First-principles data

Task: estimate the r2SCAN result for Au2PtIn (I-4m2).
Answer: wavelength of the reflectance dip 620 nm and reflectance at the local minimum of the reflection spectrum 49 %

Q: What does r2SCAN give for Li2BaMg2Ge2 (R-3m, #166)?
A: The wavelength of the reflectance dip is 520 nm and the reflectance at the local minimum of the reflection spectrum is 41 %.

Task: estimate the r2SCAN result for RhPd2In4 (I4/mmm, #139).
Answer: wavelength of the reflectance dip 630 nm and reflectance at the local minimum of the reflection spectrum 42 %

Q: What does r2SCAN give for Ba2PtCu3Sb4 (P-4m2, #115)?
A: The wavelength of the reflectance dip is 650 nm and the reflectance at the local minimum of the reflection spectrum is 37 %.

Task: estimate the r2SCAN result for CaCoRhB2 (I-4m2, #119).
Answer: wavelength of the reflectance dip 420 nm and reflectance at the local minimum of the reflection spectrum 32 %

Task: estimate the r2SCAN result for FeZn2Al (I4/mmm, #139).
Answer: wavelength of the reflectance dip 670 nm and reflectance at the local minimum of the reflection spectrum 52 %

Task: estimate the r2SCAN result for Ti2AlN MAX phase.
Answer: wavelength of the reflectance dip 630 nm and reflectance at the local minimum of the reflection spectrum 43 %

Q: What does r2SCAN give for CsCl-type TiRh?
A: The wavelength of the reflectance dip is 650 nm and the reflectance at the local minimum of the reflection spectrum is 37 %.

Task: estimate the r2SCAN result for ordered LaPd2Sn0.5Si1.5 (P-4m2, #115).
Answer: wavelength of the reflectance dip 400 nm and reflectance at the local minimum of the reflection spectrum 31 %

Task: estimate the r2SCAN+rVV10 result for RhSnS3 (P21/m).
Answer: wavelength of the reflectance dip 580 nm and reflectance at the local minimum of the reflection spectrum 38 %

Q: What does r2SCAN give for CaCo2B6 (Immm)?
A: The wavelength of the reflectance dip is 410 nm and the reflectance at the local minimum of the reflection spectrum is 34 %.

Q: What does r2SCAN give for MgCoNiSn (F-43m, #216)?
A: The wavelength of the reflectance dip is 570 nm and the reflectance at the local minimum of the reflection spectrum is 41 %.

Task: estimate the r2SCAN result for Sc2Ir3Ga (P-3m1, #164).
Answer: wavelength of the reflectance dip 410 nm and reflectance at the local minimum of the reflection spectrum 36 %

Task: estimate the r2SCAN result for Fe6AlSn (P4/mmm, #123).
Answer: wavelength of the reflectance dip 460 nm and reflectance at the local minimum of the reflection spectrum 48 %

Q: What does r2SCAN give for CrRuPt2 (P4/mmm, #123)?
A: The wavelength of the reflectance dip is 610 nm and the reflectance at the local minimum of the reflection spectrum is 61 %.

Task: estimate the r2SCAN result for Y4NSe2S (P2/m, #10).
Answer: wavelength of the reflectance dip 460 nm and reflectance at the local minimum of the reflection spectrum 16 %

Q: What does r2SCAN give for YAg3Ga (Pmmn, #59)?
A: The wavelength of the reflectance dip is 610 nm and the reflectance at the local minimum of the reflection spectrum is 48 %.

Q: What does r2SCAN give for ZrNiAs (P6_3/mmc, #194)?
A: The wavelength of the reflectance dip is 500 nm and the reflectance at the local minimum of the reflection spectrum is 42 %.

Task: estimate the r2SCAN result for SrCu9Ga4 (I4/mcm).
Answer: wavelength of the reflectance dip 610 nm and reflectance at the local minimum of the reflection spectrum 56 %

Task: estimate the r2SCAN result for ordered LaNiAs0.5P0.5 (P-6m2, #187).
Answer: wavelength of the reflectance dip 700 nm and reflectance at the local minimum of the reflection spectrum 38 %

Task: estimate the r2SCAN+rVV10 result for SrLaPd2Sb2 (P-3m1, #164).
Answer: wavelength of the reflectance dip 470 nm and reflectance at the local minimum of the reflection spectrum 32 %

Q: What does r2SCAN give for BaCo2GeP (I4mm)?
A: The wavelength of the reflectance dip is 500 nm and the reflectance at the local minimum of the reflection spectrum is 31 %.

Q: What does r2SCAN give for Pd2TiIn (P4/mmm, #123)?
A: The wavelength of the reflectance dip is 560 nm and the reflectance at the local minimum of the reflection spectrum is 49 %.

Q: What does r2SCAN give for V4Mn3Ir (Pmmm, #47)?
A: The wavelength of the reflectance dip is 420 nm and the reflectance at the local minimum of the reflection spectrum is 49 %.

Q: What does r2SCAN+rVV10 give for indium bismuthide (P4/nmm, #129)?
A: The wavelength of the reflectance dip is 410 nm and the reflectance at the local minimum of the reflection spectrum is 54 %.

Q: What does r2SCAN give for Dy4Co3Ga16 (P4/mmm, #123)?
A: The wavelength of the reflectance dip is 570 nm and the reflectance at the local minimum of the reflection spectrum is 57 %.

Task: estimate the r2SCAN result for LaNiGa3 (I-4m2, #119).
Answer: wavelength of the reflectance dip 630 nm and reflectance at the local minimum of the reflection spectrum 47 %

Q: What does r2SCAN give for AgAuGa4 (P4/mmm)?
A: The wavelength of the reflectance dip is 670 nm and the reflectance at the local minimum of the reflection spectrum is 59 %.

Q: What does r2SCAN give for Ru2NbSi (P4/mmm, #123)?
A: The wavelength of the reflectance dip is 490 nm and the reflectance at the local minimum of the reflection spectrum is 49 %.

Q: What does r2SCAN give for Ca2Zn6Sn (P-3m1, #164)?
A: The wavelength of the reflectance dip is 480 nm and the reflectance at the local minimum of the reflection spectrum is 62 %.

Q: What does r2SCAN give for Nb4SnC2Bi (P-6m2)?
A: The wavelength of the reflectance dip is 410 nm and the reflectance at the local minimum of the reflection spectrum is 44 %.

Task: estimate the r2SCAN result for ordered Sr0.5Ca0.5Mg0.5Zn0.5 (P4mm, #99).
Answer: wavelength of the reflectance dip 610 nm and reflectance at the local minimum of the reflection spectrum 56 %